Cd5CaP4 [P-3m1]; HSE; computed band gap Eg 0.55 eV
TiS [I4_1md]; CHGNet 0.3.0 (machine-learned potential) (remark: without LO-TO splitting); top zone-centre optical mode 283 cm^-1
LiK3Cs2F6 [C2]; LDA; average volume per atom 18.1 Å³ per atom
Pb4CGe3 [P-4m2]; HSE12; computed band gap Eg 0.00 eV
Ta2Se3 [P21/m], -2.4% biaxial strain in the (100) plane; HSE; average volume per atom 19.3 Å³ per atom
moncheite (PtTe2), -0.8% (0001) biaxial strain; HSE (remark: without LO-TO splitting); top zone-centre optical mode 180 cm^-1
HfZrCoNi [Amm2]; HSE (remark: without LO-TO splitting); top zone-centre optical mode 228 cm^-1
CaLaSi2 [Cmcm]; HISS; average volume per atom 24.9 Å³ per atom
Ga12Mn [Im-3]; PBEsol+DMFT; long-time d-shell moment in the paramagnet (maximum over sites) 0.827 Bohr magnetons; largest equal-time local magnetic moment of any d shell 2.234 Bohr magnetons; mass enhancement m*/m 1.386
IrCoTi2La [Cmcm]; r²SCAN; heat of formation -0.51 eV atom⁻¹
Cr3Rh [Pm-3m]; PET-OMat-S (machine-learned potential); heat of formation 0.15 eV atom⁻¹
AuAg3La2Si4 [C222], P = 3 GPa; GGA-PBEsol; lowest zone-centre optic mode frequency (negative when imaginary) 78.69 cm^-1
Sn3GeS2Se6 [P3m1]; rVV10; heat of formation -0.28 eV atom⁻¹
Bi2S2Te [C2/m], +1.5% uniaxial strain along [100]; rev-vdW-DF2; strain-induced change in total energy 1.073 meV atom⁻¹; σ (uniaxial, tension positive) 0.791 GPa
YSF [Pnma]; HSE; heat of formation -3.24 eV atom⁻¹
Hg3MgSSe2Te [Cm], +1.2% (100) biaxial strain; SevenNet-l3i5+D3(BJ) (machine-learned potential); lowest zone-centre optic mode frequency (negative when imaginary) 15.09 cm^-1